Simulation summary

transition-state theory on r²SCAN+rVV10 run on bare tungsten(110), Mo(CO)6 adsorbed on a full inhibitor layer of acetylacetone (enol) (bound by Hacac → C5H7O2* + ½ H2; 2.7 per nm²), 1.48 nm² supercell (remark: not checked against measurements; with estimated vibrations) finished: lg(k_des/s⁻¹), molecular desorption, T = 150 °C = 12.6
transition-state theory on ωB97M-V//r²SCAN+rVV10 run on a-SiO2 with a surface OH coverage of 4.1 per nm², (cyclopentadienyl)tris(dimethylamido)hafnium adsorbed on a full inhibitor layer of trimethoxy(propyl)silane (bound by Si(nPr)(OMe)3 + H* → SiC5H13O2* + CH4O; 2.8 per nm²), 1.45 nm² supercell (remark: not checked against measurements; one patch of a glass that a learned potential made; the slab has a lower form; with estimated vibrations) finished: lg(k_des/s⁻¹), molecular desorption, T = 150 °C = 10.9, lg(k_des/s⁻¹), molecular desorption, T = 250 °C = 12.5
transition-state theory on rev-vdW-DF2//r²SCAN+rVV10 run on a-HfO2 with a surface OH coverage of 6.7 per nm², tetrakis(tert-butoxo)hafnium adsorbed on a full inhibitor layer of butylphosphonic acid (bound by BuPO3H2 + OH* → PC4H10O3* + H2O; 3.3 per nm²), 1.19 nm² supercell (remark: not checked against measurements; crowded by its periodic images; one patch of a glass that a learned potential made; with estimated vibrations) finished: lg(k_des/s⁻¹), molecular desorption, T = 150 °C = 11.7
transition-state theory on optB88-vdW//r²SCAN+rVV10 run on a-Ta2O5 with a surface OH coverage of 4.7 per nm², H2 adsorbed on a full inhibitor layer of bis(dimethylamino)dimethylsilane (bound by SiMe2(NMe2)2 + H* → SiC4H12N* + C2H7N; 3.1 per nm²), 1.27 nm² supercell (remark: r2SCAN+rVV10 missed its lab check on layers' densities and losses; one patch of a glass that a learned potential made; the slab has a lower form) finished: lg(k_des/s⁻¹), molecular desorption, T = 150 °C = 11.7, lg(k_des/s⁻¹), molecular desorption, T = 250 °C = 11.7, lg(k_des/s⁻¹), molecular desorption, T = 350 °C = 11.6, lg(k_des/s⁻¹), molecular desorption, T = 450 °C = 11.5
transition-state theory on rev-vdW-DF2//r²SCAN+rVV10 run on bare ruthenium(0001), tricarbonyl(2,3-dimethylbutadiene)ruthenium adsorbed on a full inhibitor layer of pyridine (bound by pyridine → pyridine*; 2.5 per nm²), 1.57 nm² supercell (remark: not checked against measurements; it binds more strongly between the inhibitors; with estimated vibrations) finished: lg(k_des/s⁻¹), molecular desorption, T = 150 °C = 12.5
transition-state theory on optB88-vdW//r²SCAN+rVV10 run on bare molybdenum(110), Mo(CO)6 adsorbed on a full inhibitor layer of pyrrole (bound by pyrrole → C4H4N* + ½ H2; 4.6 per nm²), less one molecule per cell,, 1.54 nm² supercell (remark: not checked against measurements; with estimated vibrations) finished: lg(k_des/s⁻¹), molecular desorption, T = 150 °C = 12.5
transition-state theory on ωB97M-V//r²SCAN+rVV10 run on hydroxylated ZrO2(-111) in the monoclinic phase, with 4.5 bridging OH/nm², bis(ethylcyclopentadienyl)ruthenium adsorbed on a full inhibitor layer of (dimethylamino)trimethylsilane (bound by SiMe3(NMe2) + H* → SiC3H9* + C2H7N; 3.0 per nm²), 1.33 nm² supercell (remark: not checked against measurements; with estimated vibrations) finished: lg(k_des/s⁻¹), molecular desorption, T = 150 °C = 11.3, lg(k_des/s⁻¹), molecular desorption, T = 250 °C = 12.7
transition-state theory on rev-vdW-DF2//r²SCAN+rVV10 run on amorphous Si3N4 with 4.3 NH2 and 4.3 NH per 100 Å² of surface, H2 adsorbed on a full inhibitor layer of benzenethiol (bound by PhSH + NH2* → C6H5S* + NH3; 3.4 per nm²), 1.16 nm² supercell (remark: r2SCAN+rVV10 missed its lab check on layers' densities and losses; one patch of a glass that a learned potential made; the slab has a lower form) finished: lg(k_des/s⁻¹), molecular desorption, T = 150 °C = 12.9, lg(k_des/s⁻¹), molecular desorption, T = 250 °C = 12.9, lg(k_des/s⁻¹), molecular desorption, T = 350 °C = 12.8, lg(k_des/s⁻¹), molecular desorption, T = 450 °C = 12.8
transition-state theory on rev-vdW-DF2//r²SCAN+rVV10 run on bare Co(0001), bis(ethylcyclopentadienyl)ruthenium adsorbed on a full inhibitor layer of acetic acid (bound by AcOH → C2H3O2* + ½ H2; 6.8 per nm²), less one molecule per cell,, 1.47 nm² cell (remark: not checked against measurements; with estimated vibrations) finished: lg(k_des/s⁻¹), molecular desorption, T = 150 °C = 9.4, lg(k_des/s⁻¹), molecular desorption, T = 250 °C = 11.1, lg(k_des/s⁻¹), molecular desorption, T = 350 °C = 12.3
transition-state theory on rev-vdW-DF2//r²SCAN+rVV10 run on bare copper(111), bis(ethylcyclopentadienyl)ruthenium adsorbed on a full inhibitor layer of acetic acid (bound by AcOH → C2H3O2* + ½ H2; 6.7 per nm²), less one molecule per cell,, 1.48 nm² supercell (remark: not checked against measurements; with estimated vibrations) finished: lg(k_des/s⁻¹), molecular desorption, T = 150 °C = 12.5
transition-state theory on HSE06-D3(BJ)//r²SCAN+rVV10 run on amorphous WO3 with 4.1 OH per nm² (a model of tungsten's native oxide), H2 adsorbed on a full inhibitor layer of (dimethylamino)trimethylsilane (bound by SiMe3(NMe2) + H* → SiC3H9* + C2H7N; 2.7 per nm²), 1.46 nm² cell (remark: r2SCAN+rVV10 missed its lab check on layers' densities and losses; one patch of a glass that a learned potential made) finished: lg(k_des/s⁻¹), molecular desorption, T = 150 °C = 12.8, lg(k_des/s⁻¹), molecular desorption, T = 250 °C = 12.8, lg(k_des/s⁻¹), molecular desorption, T = 350 °C = 12.8, lg(k_des/s⁻¹), molecular desorption, T = 450 °C = 12.8
transition-state theory on optB88-vdW//r²SCAN+rVV10 run on Si(100)-(2×1), with one H on each dimer atom, bis(cyclopentadienyl)dimethylhafnium adsorbed, 1.18 nm² cell (remark: not checked against measurements) finished: lg(k_des/s⁻¹), molecular desorption, T = 150 °C = 10.2, lg(k_des/s⁻¹), molecular desorption, T = 250 °C = 11.6, lg(k_des/s⁻¹), molecular desorption, T = 350 °C = 12.5, lg(k_des/s⁻¹), molecular desorption, T = 450 °C = 13.2
transition-state theory on optB88-vdW//r²SCAN+rVV10 run on clean TiN (100) facet, HfCl4 adsorbed on a full inhibitor layer of pyridine (bound by pyridine → C5H4N* + ½ H2; 4.5 per nm²), 1.78 nm² supercell (remark: not checked against measurements; with estimated vibrations) finished: lg(k_des/s⁻¹), molecular desorption, T = 150 °C = 11.6, lg(k_des/s⁻¹), molecular desorption, T = 250 °C = 12.6
transition-state theory on r²SCAN+rVV10 run on a-Al2O3 with a surface OH coverage of 7.2 per nm², MoF6 adsorbed on a full inhibitor layer of ethanol (bound by EtOH + OH* → C2H5O* + H2O; 5.4 per nm²), 1.11 nm² supercell (remark: not checked against measurements; one patch of a glass that a learned potential made; the adsorbed precursor has a lower state, perhaps behind a barrier; the slab has a lower form; with estimated vibrations) finished: lg(k_des/s⁻¹), molecular desorption, T = 250 °C = 11.9
transition-state theory on ωB97M-V//r²SCAN+rVV10 run on AlN(0001), with NH2 on three in four of the top Al atoms and NH3 on the rest, MoO2Br2 adsorbed, 1.00 nm² cell (remark: not checked against measurements; includes a surface proton's move; the polar slab has an unscreened field) finished: lg(k_des/s⁻¹), molecular desorption, T = 150 °C = 12.4